Simulation summary

hydroxylated (-111) face of monoclinic-phase HfO2 bearing 2.3 terminal and 2.3 bridging OH groups per square nanometer, F atom (bonded to Ta, and to Hf of the surface; F-Ta 2.05 Å, F-surface Hf 2.13 Å) of intact adsorbed TaF5, θ = 0.76 nm⁻² / r2SCAN ΔSCF on r2SCAN+rVV10 geometries (remark: not checked against measurements; partly dissociated, with a bond stretched by over 18%; a bond of the surface opens) / F 1s core-electron binding-energy shift relative to molecular TaF5 in the gas phase, F bound to Ta, mean over 5 atoms -2.30 eV / initial-state contribution to the F 1s core-level shift relative to F bonded to Ta in gaseous TaF5, a mean over 5 such atoms -0.85 eV / ΔBE_final(F 1s) vs. F bonded to Ta in gas-phase TaF5, averaged over 5 atoms of this kind -1.45 eV
4H-SiC(0001) surface with one OH bonded to each topmost Si atom, F atom (in F5W; bonded to W; accepting an H bond from O; one of 4 alike) of the adsorbed product of the step O-H* + WF6 → O-WF5* + HF, θ = 1.02 nm⁻² / HSE06 ΔSCF on r2SCAN+rVV10 geometries (remark: not checked against measurements; an idealized termination; the product may have lower forms; less sure, as electrons probably drifted into a level that the hole pulls down) / EB(F 1s) − EB(F 1s, F bonded to W in WF6 gas) -2.53 eV
ZrSiO4 [I41/amd], F on O's site next to a vacancy of O, charge +3, atom: F with 2 Zr at 2.11 to 2.22 Å and 2 O at 2.43 to 2.54 Å, part of the defect / PBEsol ΔSCF on r2SCAN geometries (remark: such values missed their lab check, which had only other elements) / F 1s core-level binding energy shift relative to substitutional F on the O site in charge state +1 -2.57 eV
gaseous nitrogen trifluoride (NF3), F atom (bonded to N; one of 3 alike), free molecule / CCSD(T) with a fixed core hole on r2SCAN+rVV10 geometries / EB(F 1s) − EB(F 1s, F bonded to H in HF gas) 0.63 eV
adsorbate-free Pt(111), F atom (in F5W; bonded to W; F-W 1.87 Å) of the adsorbed product of the step WF6 → WF5* + F*, θ = 0.94 nm⁻² / PBEsol ΔSCF on r2SCAN+rVV10 geometries (remark: not checked against measurements; the program warned about the relaxation's electronic state; the product may have lower forms; a charge-transfer final state, so the main line may lie higher) / F 1s BE shift (after adding the work function of the surface without adsorbates, reference: F attached to W in WF6 vapor) -3.89 eV
monoclinic ZrO2 [P2_1/c], interstitial fluorine paired with calcium replacing zirconium, charge -3, atom: F with 2 Zr at 2.23 to 2.24 Å, 7 O at 2.38 to 2.75 Å and 1 Ca at 2.47 Å, part of the defect / PBEsol ΔSCF on r2SCAN geometries (remark: such values missed their lab check, which had only other elements) / F 1s core-level binding energy shift relative to substitutional F on the O site in charge state +1 -2.20 eV
Si0.5Ge0.5(100) with Si–OH and Ge–H on every dimer, alternating sides along the dimer row, F atom (bonded to Si of the surface) of reacted XeF2 (split into Xe (with no bond to the surface), F (on Ge) and F (on Si)), θ = 0.82 nm⁻² / HSE06 ΔSCF on r2SCAN+rVV10 geometries (remark: not checked against measurements; one random arrangement of the alloy; other products may be lower) / EB(F 1s) − EB(F 1s, F bonded to Xe in XeF2 gas) -1.02 eV
hydroxylated rutile SnO2(110) (OH_t 4.7 nm⁻², OH_br 4.7 nm⁻²), F atom (in C2F3O2; bonded to C; one of 3 alike) of the adsorbed product of the step OH* + CF3COOH → O2CCF3* + H2O, θ = 0.78 nm⁻² / PBEsol ΔSCF on r2SCAN+rVV10 geometries (remark: not checked against measurements; the product may have lower forms) / EB(F 1s) − EB(F 1s, F bonded to C in CF3COOH gas) -1.62 eV
α-cristobalite SiO2 (101) with a trimethylsiloxy grafting density of 2.4 nm⁻² and a surface OH density of 2.4 nm⁻², F atom (in C4F6; bonded to C; F-C 1.31 Å; one of 3 alike) of reacted hexafluorobutadiene (turned into C5H3F6 (with CH3 from the slab, on Si)), θ = 0.61 nm⁻² / HSE06 ΔSCF on r2SCAN+rVV10 geometries (remark: not checked against measurements; one of several forms of this termination; other products may be lower) / F 1s core-electron binding-energy shift relative to molecular C4F6 in the gas phase, F bound to C, mean over 6 atoms -1.38 eV
adsorbate-free Ir(111), F atom (in F5W; bonded to W; F-W 1.83 Å; one of 2 alike) of the adsorbed product of the step WF6 → WF5* + F*, θ = 0.98 nm⁻² / RPBE ΔSCF on r2SCAN+rVV10 geometries (remark: not checked against measurements; the product may have lower forms) / F 1s BE shift (after adding the work function of the surface without adsorbates, reference: F attached to W in WF6 vapor) -3.34 eV
In2O3(111) (bixbyite, clean surface), F atom (bonded to 3 In of the surface) of reacted F2 (split into 2 × F (on In)), θ = 0.56 nm⁻² / r2SCAN ΔSCF on r2SCAN+rVV10 geometries (remark: not checked against measurements; other products may be lower) / F 1s binding energy minus that of F bonded to F in gaseous F2 -6.21 eV / initial-state component of the F 1s binding-energy shift with respect to F bonded to one other F in the free F2 molecule -2.83 eV / final-state relaxation contribution to the F 1s chemical shift referenced to F bonded to F in the free F2 molecule -3.38 eV
TiN(111) with a complete NH monolayer at the would-be N positions, F atom (bonded to Ti of the surface; accepting an H bond from N; one of 2 alike) of reacted SF6 (split into F4S (with no bond to the surface) and 2 × F (on Ti)), θ = 1.08 nm⁻² / r2SCAN ΔSCF on r2SCAN+rVV10 geometries (remark: not checked against measurements; an idealized termination; other products may be lower) / F 1s BE shift (after adding the work function of the surface without adsorbates, reference: F attached to S in SF6 vapor) -8.39 eV / F 1s BE shift, initial-state part (adsorbate-free surface WF added, reference: F bonded to S in gas-phase SF6) -5.13 eV / F 1s BE shift due to final-state effects, referenced to F bound to S in SF6 vapor (WF of the adsorbate-free surface added to the BE) -3.26 eV
hexagonal GeO2, germanium vacancy paired with fluorine replacing oxygen, charge -3, atom: F with 1 Ge at 1.72 Å, part of the defect / PBEsol ΔSCF on r2SCAN geometries (remark: such values missed their lab check, which had only other elements; an unsure alignment) / F 1s core-level binding energy shift relative to substitutional F on the O site in charge state +1 -3.78 eV
adsorbate-free Cu(100), F atom (bonded to 2 Cu of the surface; one of 2 alike) of reacted F2 (split into 2 × F (on Cu)), θ = 0.99 nm⁻² / PBEsol ΔSCF on r2SCAN+rVV10 geometries (remark: not checked against measurements; other products may be lower) / F 1s XPS BE shift (ref. F bonded to F in F2 gas, adsorbate-free surface WF added) -9.26 eV
bare W(110), F atom (in F4W; bonded to W) of the adsorbed product of the step WF5* → WF4* + F* (earlier: WF6 dissociates at its bond to F), coverage 0.88 per nm² / RPBE ΔSCF on r2SCAN+rVV10 geometries (remark: not checked against measurements; the product may have lower forms) / F 1s BE shift (after adding the work function of the surface without adsorbates, reference: F attached to W in WF6 vapor) -3.82 eV
fluorinated wurtzite ZnO(10-10) with 11.9 F per nm², F atom (bonded to 2 Zn of the surface) of reacted MoF6 (split into F5MoO (with O from the slab, on Zn) and F (on Zn)), θ = 0.75 nm⁻² / HSE06 ΔSCF on r2SCAN+rVV10 geometries (remark: not checked against measurements; the surface is metastable, as it has a lower form; other products may be lower) / EB(F 1s) − EB(F 1s, F bonded to Mo in MoF6 gas) -1.26 eV
Si(100)-(2×1):H,OH with one of each on every dimer and all OH along the same edge of the row, F atom (in C4F5; bonded to C; F-C 1.36 Å) of reacted hexafluorobutadiene (split into C4F5 (on Si) and F (on Si)), θ = 0.85 nm⁻² / PBEsol ΔSCF on r2SCAN+rVV10 geometries (remark: not checked against measurements; the surface is metastable, as it has a lower form; other products may be lower) / core-level F 1s binding-energy shift relative to F bonded to C in gaseous C4F6, F-C 1.35 Å -2.01 eV